Within PBEsol, MgCdZnTe3 in P3m1 is found to have a lowest Γ-point phonon frequency excluding acoustic modes (imaginary reported as negative) of 26.02 cm⁻¹. Ga4AsSb3 in Amm2 was studied in PBE, where its lowest Γ-point phonon frequency excluding acoustic modes (imaginary reported as negative) equals 43.26 cm⁻¹. orthorhombic BaCaZr2O6 in Amm2 was studied in rigid-ion Morse (force field), where its lowest Γ-point phonon frequency excluding acoustic modes (imaginary reported as negative) equals -67.99 cm⁻¹. monoclinic Fe4PtNi5 in P2/m was studied in SevenNet-0 (machine-learned potential), where its lowest Γ-point phonon frequency excluding acoustic modes (imaginary reported as negative) equals 60.46 cm⁻¹. Within r2SCAN, cubic Sc3TiN4 in Pm-3m is found to have a lowest Γ-point phonon frequency excluding acoustic modes (imaginary reported as negative) of 225.3 cm⁻¹. Within MACE-MPA-0 (machine-learned potential), tetragonal Sr2SnPbO6 in I4/m is found to have a lowest Γ-point phonon frequency excluding acoustic modes (imaginary reported as negative) of -106.8 cm⁻¹. Ta2Al3C4 in P63/mmc was studied in MACE-MPA-0 (machine-learned potential), where its lowest Γ-point phonon frequency excluding acoustic modes (imaginary reported as negative) equals 42.05 cm⁻¹. CuPt-ordered In0.5Ga0.5P in R3m (pressure: 3 GPa) was studied in PET-OMat-S+D3(BJ) (machine-learned potential), where its lowest Γ-point phonon frequency excluding acoustic modes (imaginary reported as negative) equals 45.95 cm⁻¹. ZrRuN2 in R-3m (+1.5% uniaxial strain along [11-20]) was studied in PBEsol, where its lowest Γ-point phonon frequency excluding acoustic modes (imaginary reported as negative) equals 118.0 cm⁻¹. Within LDA, CuAu-ordered In0.5Ga0.5Sb is found to have a lowest Γ-point phonon frequency excluding acoustic modes (imaginary reported as negative) of 43.05 cm⁻¹. C1b MnCoSb was studied in SevenNet-l3i5 (machine-learned potential), where its lowest Γ-point phonon frequency excluding acoustic modes (imaginary reported as negative) equals 162.1 cm⁻¹. trigonal InGa3Al2P6 in P3m1 was studied in SevenNet-0 (machine-learned potential), where its lowest Γ-point phonon frequency excluding acoustic modes (imaginary reported as negative) equals 40.06 cm⁻¹. Within PBE, monoclinic Li2IrS3 in C2/m (remark: doubtful: it relaxed to a cell whose proportions differ from the given one's by over 8%) is found to have a lowest Γ-point phonon frequency excluding acoustic modes (imaginary reported as negative) of -61.36 cm⁻¹. Be3ZnS3Se in R3m was studied in PBEsol, where its lowest Γ-point phonon frequency excluding acoustic modes (imaginary reported as negative) equals 67.11 cm⁻¹, its direction-averaged optical dielectric constant equals 5.841, its n_∞ (orientational average) equals 2.417 and its n_e − n_o equals 0.022. β-tin silicon was studied in GFN1-xTB (tight binding), where its lowest Γ-point phonon frequency excluding acoustic modes (imaginary reported as negative) equals 133.5 cm⁻¹. Within SevenNet-0 (machine-learned potential), hexagonal barium disilicide in P6/mmm (pressure: 0.5 GPa) is found to have a lowest Γ-point phonon frequency excluding acoustic modes (imaginary reported as negative) of -34.37 cm⁻¹. tetragonal Ni3AgIn2 in I4mm was studied in SevenNet-0 (machine-learned potential), where its lowest Γ-point phonon frequency excluding acoustic modes (imaginary reported as negative) equals 57.48 cm⁻¹. Within r2SCAN, Li2PNO2 in Cmc21 (+3% biaxial strain in the (010) plane) is found to have a lowest Γ-point phonon frequency excluding acoustic modes (imaginary reported as negative) of 193.9 cm⁻¹, a direction-averaged optical dielectric constant of 2.829 and a n_∞ (orientational average) of 1.682. WZ gallium arsenide was studied in LDA, where its lowest Γ-point phonon frequency excluding acoustic modes (imaginary reported as negative) equals 56.55 cm⁻¹. Within MACE-MPA-0 (machine-learned potential), trigonal NbZr2W3N6 in P3m1 is found to have a lowest Γ-point phonon frequency excluding acoustic modes (imaginary reported as negative) of 34.11 cm⁻¹. Within vdW-DF-cx, cubic Li2CuP in Fm-3m is found to have a lowest Γ-point phonon frequency excluding acoustic modes (imaginary reported as negative) of 65.42 cm⁻¹. Within PBEsol, cuprite cuprous oxide ((111) in-plane biaxial strain of +2.4%) is found to have a lowest Γ-point phonon frequency excluding acoustic modes (imaginary reported as negative) of 58.25 cm⁻¹. Within PBEsol, gallium antimonide (-0.8% strain applied along the [001] axis) is found to have a lowest Γ-point phonon frequency excluding acoustic modes (imaginary reported as negative) of 220.5 cm⁻¹. Within PET-OMat-S (machine-learned potential), hexagonal HfTi5O6 in P-6 is found to have a lowest Γ-point phonon frequency excluding acoustic modes (imaginary reported as negative) of 187.0 cm⁻¹.